Simulation summary

- CaZn(CO3)2 (space group R-3), at 300 K: r2SCAN lattice thermal conductivity 4.3 W m-1 K-1, monoisotopic lattice thermal conductivity 4.3 W m-1 K-1, lattice thermal conductivity at a grain size of 100 nm 3.4 W m-1 K-1, phonon thermal diffusivity 1.8 mm²/s, ρc_v 2.45 MJ/(m³ K), heat-capacity-weighted mean anharmonic linewidth relative to frequency (%) 2.9
- α-cristobalite GeO2 (space group P41212), at 600 K: r2SCAN phonon thermal conductivity along the a axis 2.4 W m-1 K-1, lattice thermal conductivity along the b axis 2.4 W m-1 K-1, κ<sub>lat</sub> (c axis) 3.7 W m-1 K-1
- BaCaMgSbAs (space group No. 36), T = 600 K: r2SCAN+rVV10 lattice thermal conductivity 1.1 W m-1 K-1, monoisotopic lattice thermal conductivity 1.1 W m-1 K-1, lattice thermal conductivity at a grain size of 100 nm 0.87 W m-1 K-1, phonon thermal diffusivity 0.80 mm²/s, ρc_v 1.34 MJ/(m³ K), heat-capacity-weighted mean anharmonic linewidth relative to frequency (%) 3.4
- ilmenite sodium metaantimonate (space group No. 148), T = 600 K: r2SCAN lattice thermal conductivity 4.2 W m-1 K-1, monoisotopic lattice thermal conductivity 4.2 W m-1 K-1, lattice thermal conductivity at a grain size of 100 nm 3.3 W m-1 K-1, phonon thermal diffusivity 1.4 mm²/s, ρc_v 2.95 MJ/(m³ K), heat-capacity-weighted mean anharmonic linewidth relative to frequency (%) 3.1
- HoMnO<sub>3</sub> (holmium manganite) (space group No. 62), T = 600 K: r2SCAN+U lattice thermal conductivity 2.9 W m-1 K-1, monoisotopic lattice thermal conductivity 2.9 W m-1 K-1, lattice thermal conductivity at a grain size of 100 nm 2.5 W m-1 K-1, phonon thermal diffusivity 0.83 mm²/s, ρc_v 3.46 MJ/(m³ K), heat-capacity-weighted mean anharmonic linewidth relative to frequency (%) 4.3
- K<sub>3</sub>Ag<sub>3</sub>As<sub>2</sub> (space group No. 166), T = 300 K: r2SCAN+rVV10 phonon thermal conductivity along the a axis 1.0 W m-1 K-1, lattice thermal conductivity along the b axis 1.0 W m-1 K-1, κ<sub>lat</sub> (c axis) 0.80 W m-1 K-1
- MgFeCr<sub>4</sub>O<sub>8</sub> (space group No. 8), T = 600 K: r2SCAN+U lattice thermal conductivity 9.4 W m-1 K-1, monoisotopic lattice thermal conductivity 9.5 W m-1 K-1, lattice thermal conductivity at a grain size of 100 nm 5.6 W m-1 K-1, phonon thermal diffusivity 2.6 mm²/s, ρc_v 3.62 MJ/(m³ K), heat-capacity-weighted mean anharmonic linewidth relative to frequency (%) 1.6
- TbBi2O4Cl (space group P4/mmm), at 600 K: r2SCAN phonon thermal conductivity along the a axis 4.6 W m-1 K-1, lattice thermal conductivity along the b axis 4.6 W m-1 K-1, κ<sub>lat</sub> (c axis) 0.69 W m-1 K-1